At the DFT (LDA) level, the (110) surface of cubic iridium germanide IrGe2 (space group Fm-3m, no. 225) (4.2 Å thick) shows a work function of 4.60 eV. According to DFT-HSE06, the (101) surface of Sc5Au4In (space group P4/mmm) (6.6 Å film) has a work function of 3.58 eV. Measurements on TiSi2 (Fddd) find a work function of 3.95 eV. According to DFT-PBEsol, the (110) surface of C49-TiSi2 (13.6 Å thick) has a work function of 3.42 eV. According to DFT (LDA), a (001) thin film of WCr2 intermetallic (roughly 13 Å in thickness, outermost Cr sites occupied by Mn) has a work function of 4.35 eV. At the DFT (LDA) level, the (11-20) surface of hexagonal LaZnAsN (space group P63mc, no. 186) (8.0 Å thick) shows a work function of 4.21 eV. At the HSEsol level, the (10-10) surface of hexagonal yttrium nickel germanide YNi2Ge (space group P63/mmc, no. 194) (10.5 Å thick) shows a work function of 3.47 eV. At the DFT-HSE06 level, the (11-20) surface of hexagonal chromium nitride Cr3N (space group P6322, no. 182) (9.2 Å thick) shows a work function of 3.57 eV. According to HSE12s+SOC, the (001) surface of orthorhombic lanthanum rhodium silicide LaRhSi2 (space group Cmcm, no. 63) (8.4 Å thick) has a work function of 3.93 eV. At the HSEsol level, the (110) surface of B2 NpTe (7.8 Å thick) (remark: doubtful: this k-mesh is coarse for a metal) shows a work function of 2.93 eV. At the DFT-HSE06 level, the (001) surface of orthorhombic niobium molybdenum silicide NbMoSi (space group Pnma, no. 62) (4.0 Å thick) shows a work function of 4.38 eV. At the DFT-r2SCAN level, the (110) surface of Pt3Ag5 (space group P4/mmm) (4.0 Å film) shows a work function of 4.97 eV. According to r2SCAN+rVV10, the (100) surface of tetragonal rhodium cobalt phosphide RhCoP (space group P4/nmm, no. 129) (3.5 Å thick) has a work function of 4.82 eV. According to BLYP, the (110) surface of SrCa2Zn3 (space group P4/mmm) (10.4 Å film) has a work function of 1.43 eV. At the rev-vdW-DF2 level, a (001) film of Sc3Ir2Ga4 (about 14 Å thick (on the ordered crystal's own axes), with Al for the outermost Ga) shows a work function of 4.47 eV. According to DFT-PBEsol, the (0001) surface of trigonal hafnium indium nitride Hf6In2N (space group P-3m1, no. 164) (10.2 Å thick) has a work function of 4.35 eV. According to DFT-r2SCAN, the (100) surface of tetragonal La2Ni2In intermetallic (space group P4/mbm, no. 127) (11.3 Å thick) has a work function of 2.58 eV.